Calculated properties

formula & symmetry & method & remark & ΔE$_{mix}$ vs. I4mm RuAg$_{2}$O$_{5}$ and I4mm RuAu$_{2}$O$_{5}$ [meV/atom] \\
\hline
orthorhombic AuAg$_{3}$Ru$_{2}$O$_{10}$ & Pmm2 & vdW-DF-cx & doubtful: it includes the strain energy of another functional's geometry & -17.48 \\